Computed values

Within PBEsol (partly with r²SCAN force constants) + T-matrix and Boltzmann transport, a W_i center in 4H-carborundum in P6_3mc, No. 186 (4H polytype, neutral, 1e20 defects/cm³, 300 K, relaxation-time approximation) (remark: the same calculation in r2SCAN missed its lab check; from a small supercell, whose images affect the defect strongly; the force constants are rough) is found to have a phonon frequency (below which 50% of the heat is carried) of 2.0 THz and a phonon mean free path (below which 50% of the heat is carried) of 870 nm.

Within PBEsol (partly with r²SCAN force constants) + T-matrix and Boltzmann transport, vanadium replacing Ga in rhombohedral IGZO in R3m, No. 160 (ordered structure, +2 charge state, defect concentration 1×10²⁰ cm⁻³, 300 K, RTA, electron-phonon scattering neglected) (remark: the same calculation in r2SCAN missed its lab check on dopants that give free carriers; the defect's scattering is probably a little low; the real, disordered material conducts heat much less well) is found to have a phonon frequency (below which 50% of the heat is carried) of 1.6 THz and a phonon mean free path (below which 50% of the heat is carried) of 220 nm.

Within HSE06 (partly with r²SCAN force constants) + T-matrix and Boltzmann transport, a C_Mg center in periclase (magnesia) (charge state +2, off-center C, free-carrier scattering neglected, defect concentration 1×10²⁰ cm⁻³, 300 K, RTA) (remark: the same calculation in r2SCAN missed its lab check on dopants that give free carriers; the defect's scattering is probably a little low) is found to have a phonon frequency (below which 50% of the heat is carried) of 4.8 THz and a phonon mean free path (below which 50% of the heat is carried) of 32 nm.

Within HSE06 (partly with r²SCAN force constants) + T-matrix and Boltzmann transport, interstitial Cl in diamond cubic Si in Fd-3m (charge +1, no free-carrier scattering, 1e20 defects/cm³, 300 K, relaxation-time approximation) (remark: the same calculation in r2SCAN missed its lab check on dopants that give free carriers; from a small supercell, whose images affect the defect strongly; rough, as an atom is too loosely held to be harmonic) is found to have a phonon frequency (below which 50% of the heat is carried) of 1.9 THz and a phonon mean free path (below which 50% of the heat is carried) of 1000 nm.

A Fe_C center in cubic diamond (carbon) (neutral defects, 1 × 10²⁰ cm⁻³, 300 K, RTA) was studied in r²SCAN + T-matrix and Boltzmann transport (remark: this method missed its lab check), where its phonon frequency (below which 50% of the heat is carried) equals 5.9 THz and its phonon mean free path (below which 50% of the heat is carried) equals 650 nm.

Within r²SCAN + T-matrix and Boltzmann transport, La on Si's site in beta-Si3N4 in P63/m (charge -1, La relaxed off the site, like an interstitial beside a vacancy, no free-carrier scattering, 1e20 defects/cm³, 300 K, relaxation-time approximation) (remark: this method missed its lab check on dopants that give free carriers; the defect's scattering is probably a little low; this method makes the pure crystal's conductivity far too high) is found to have a phonon frequency (below which 50% of the heat is carried) of 3.9 THz and a phonon mean free path (below which 50% of the heat is carried) of 99 nm.